DFT results

| Formula | Symmetry | Functional | Wire-grid extinction ratio at 365 nm [dB] | Wire-grid transmittance at 365 nm [%] |
|---|---|---|---|---|
| LaCu6Si2 | No. 123 | Meep, on r²SCAN | 22.0 | 65 |
| HfSb | No. 63 | Meep, on r²SCAN | 33.8 | 64 |
| L21 Co2NbGa | - | Meep, on r²SCAN | 38.6 | 67 |
| Co2MnGe | Fm-3m | Meep, on r²SCAN | 37.7 | 67 |